At the r2SCAN shifted to the HSE06 gap level, rhombohedral Tl2NpW3O12 (R-3m) shows a calculated optical absorption onset relative to Eg of 0.33 eV, an absorption threshold for vertical transitions at α = 10 μm⁻¹ of 2.84 eV, a direct optical absorption coefficient α at λ = 589 nm of 0.00 per μm and a limiting efficiency of a 0.5-micrometre-thick solar cell based on the direct absorption spectrum of 9.4 %.
At the r2SCAN with spin–orbit coupling level, orthorhombic TaNi5Rh2 (Pbam) shows an orbital magnetic moment of rhodium with spins along the a axis of 0.016 Bohr magnetons and an orbital moment of Rh for c-axis magnetisation of 0.024 Bohr magnetons.
At the r2SCAN with HSE06 band edges level, a niobium-for-hafnium substitution in monoclinic KHfS2F (P2_1/m) (growth conditions giving the lowest defect formation energy) shows a ΔEf(q = +1) with the Fermi energy at the VBM of -0.79 eV, a ΔEf(q = 0) with the Fermi energy at the VBM of 0.86 eV and a ΔEf(q = -1) with the Fermi energy at the VBM of 3.33 eV.
According to HSE, Zn on Sr's site in SrZn2As2 (P-3m1) has a (-1/0) acceptor level above the valence band of 0.96 eV, a (-1/0) acceptor level below the conduction band of 0.18 eV, a (-2/-1) double acceptor level above the valence band of 1.04 eV and a (-2/-1) double acceptor level below the conduction band of 0.11 eV.
At the r²SCAN level, Ti4IrAl (C2/m) shows an interstitial electron count per f.u. of 0.18.
At the r2SCAN with spin–orbit coupling level, HfNbMnFe (P4mm) shows an orbital moment of Hf for c-axis magnetisation of -0.017 Bohr magnetons, an orbital moment of Fe for c-axis magnetisation of 0.024 Bohr magnetons, a μ_orb of Hf (spins ∥ [110]) of -0.013 Bohr magnetons, a μ_orb of Nb (spins ∥ [110]) of -0.004 Bohr magnetons and a μ_orb of Fe (spins ∥ [110]) of 0.020 Bohr magnetons.
At the r2SCAN with spin–orbit coupling level, tetragonal Cd6FeO8 (I4/mmm) shows an orbital moment of Fe for c-axis magnetisation of 0.001 Bohr magnetons and an orbital magnetic moment of iron with spins along the a axis of 0.018 Bohr magnetons.
At the r2SCAN+rVV10 level, the 193Ir Mössbauer effect in tetragonal Ba2IrSbN (P4/mmm) shows an Ir quadrupole splitting of -10.02 mm/s, an electric field gradient Vzz at Ir of -65.0 ×10²¹ V/m² and an EFG asymmetry parameter η at the Ir site of 0.00.
At the r2SCAN+rVV10 with HSE06 band edges level, 1L-BiOCl contacted by HfN(100) (remark: the sheet didn't stay whole; this method failed a lab check: a barrier's change between two contacts, against spectra) shows an n-SBH of -0.924 eV.
According to r²SCAN, tetragonal Sc2Rh4Ir2B (I4/mmm) has an electric field gradient Vzz at Ir of -16.0 ×10²¹ V/m², an EFG asymmetry parameter η at the Ir site of 0.00, a modulus of the iridium nuclear quadrupole coupling e²Qq/h of 317 MHz, a max. NQR freq. (Ir) of 158 MHz and an electric field gradient Vzz at B of -0.39 ×10²¹ V/m².
According to r2SCAN with spin–orbit coupling, ScHfNi10 (Pmmm) has a m_orb(Hf) for M ∥ b of -0.010 Bohr magnetons.
At the r²SCAN level, Mn3GeC (Pm-3m) shows a convex hull distance ΔE_hull of 53 meV per atom.
According to r²SCAN, tetragonal HgCo(SCN)4 (mercury(II) tetrathiocyanatocobaltate(II)) (I-4) has a Hg RMS displacement per axis at 0 K of 0.049 Å, a Co RMS displacement per axis at 0 K of 0.055 Å, a C RMS displacement per axis at 0 K of 0.073 Å, a N RMS displacement per axis at 0 K of 0.082 Å and a S RMS displacement per axis at 0 K of 0.070 Å.
According to r²SCAN, GdOsB4 (Pbam) has a modulus of the osmium nuclear quadrupole coupling e²Qq/h of 155 MHz and a max. NQR freq. (Os) of 79.7 MHz.
At the PBE+D3 level, tetragonal LaAuSb2 (P4/nmm) shows a bulk modulus B of 74 GPa.
At the r²SCAN level, triclinic CrSb2 (chromium diantimonide) (P-1) shows a Cr-3d N(EF) per eV per Cr atom of 0.21, a Sb-5s N(EF) per eV per Sb atom of 0.016 and a Sb-5p N(EF) per eV per Sb atom of 0.12.
At the r²SCAN level, monoclinic Ca4TbO(BO3)3 (terbium calcium oxyborate) (Cm) (at a temperature of 300 K) shows an isotopically pure lattice thermal conductivity of 1.7 W/m-K and a heat-capacity-weighted anharmonic phonon linewidth as a percentage of frequency of 5.0.
According to r²SCAN, Sc4Pt2Zn3 (P-3m1) has an electric field gradient Vzz at Pt of 4.88 ×10²¹ V/m² and an EFG asymmetry parameter η at the Pt site of 0.00.
At the r2SCAN with spin–orbit coupling level, Heusler Fe2TiSn (Fm-3m) shows a magneto-crystalline anisotropy energy density K_MCA of 0.42 MJ/m³ and a magnetic anisotropy energy (MAE) of 0.076 meV per magnetic atom.
At the HSE level, interstitial H next to interstitial H in rhombohedral LaAlO3 (R-3c) shows a binding energy Eb (positive means attraction) for Fermi energy at the conduction band edge of -0.29 eV.
At the r²SCAN level, Sr5Ge2Bi (I4/mcm) shows an average volume per atom of 34 Å3/atom.
According to r2SCAN with HSE06 band edges, a titanium-for-niobium substitution in triclinic Sc11Nb3O24 (P1) (under growth conditions most conducive to the defect, on the 1a site at (0.1, 0.58, 0.29)) (remark: further charges may be stable) has a ΔEf(q = 0) with the Fermi energy at the VBM of 1.60 eV and a ΔEf(q = -1) with the Fermi energy at the VBM of 2.50 eV.
At the r²SCAN level, Zr4AuGaC2 (P-6m2) shows an electric field gradient Vzz at C of 0.11 ×10²¹ V/m².
According to r²SCAN, monoclinic Rb2K2OsO4 (C2/m) has an electric field gradient Vzz at Os of 31.0 ×10²¹ V/m², an EFG asymmetry parameter η at the Os site of 0.05, a modulus of the osmium nuclear quadrupole coupling e²Qq/h of 644 MHz and a max. NQR freq. (Os) of 322 MHz.